Calculated properties

Within EAM (force field), L10 NiFe [P4/mmm] (at 6 GPa) is found to have a lowest optical-branch frequency at the BZ center (negative for an imaginary mode) of 216.7 cm⁻¹.
Within DFT (PBE), YGa3N4 [Pm-3m] is found to have a V/N of 11.5 Å³/atom.
Within DFT (PBE), InAlPSb [R3m] (+2% uniaxial strain along [11-20]) is found to have a lowest optical-branch frequency at the BZ center (negative for an imaginary mode) of 50.96 cm⁻¹.
GeSiN2O [Cc] was studied in DFT (PBE), where its calculated E_g^dir equals 3.580 eV.
InAuO [Cmme] (under 9 GPa) was studied in DFT (PBEsol), where its V/N equals 16.9 Å³/atom.
Within revPBE, InCo2Sb [P-6m2] is found to have a density of electronic states g(E) within roughly 0.2 eV on either side of the Fermi level of 0.773 states/eV per atom, an average Fermi velocity of 4.201 10⁵ m/s, a DOS spin polarization near E_F of -31.41 % and a highest spin moment of any atom of 0.902 μB.
Within PET-OMat-S (machine-learned potential), Cu6Cr2O8BrCl [P4mm] is found to have a V/N of 12.6 Å³/atom.
Within DFT (PBEsol), Ti6BSi2 [P-62m] is found to have a total DOS at the Fermi energy of 0.609 states/eV per atom.